Simulation summary

Crystal	Case	Functional	Remark	Result
ferroelectric orthorhombic hafnium oxide	complex formed by an oxygen interstitial and zirconium replacing hafnium (O<sub>i</sub>–Zr<sub>Hf</sub>), charge 0, at a 3-fold site of O, C1 symmetry, local vibrational mode: the only one, mainly a stretch of O-O	r2SCAN	its lab check passed, but had no case like this	harmonic wavenumber 951 cm-1; harmonic wavenumber (¹⁸O in place of ¹⁶O at the defect's O) 923 cm-1; harmonic wavenumber (¹⁸O in place of ¹⁶O at an O 1.45 Å from the defect's O) 928 cm-1
Na<sub>2</sub>Si<sub>2</sub>O<sub>5</sub> in the amorphous state	reaction Na-O + NH3 → Na-NH2 + H-O of one molecule with one Na-O bond, site: one bond selected for low TS energy, length: 2.27 Å, attacked Na neighbours: 4 O, leaving O neighbours: 1 Si + 3 Na, angles to the bond at O: 88°, 120°, 139°	r2SCAN+rVV10	barely checked against measurements; a learned potential made the glass; other bonds change too; probably about 0.2 eV too low, to judge by coupled cluster on molecules; the search is unsure in glasses with a metal; a higher saddle may lie on the way	activation barrier (from the molecule's lowest state beside the bond) 1.20 eV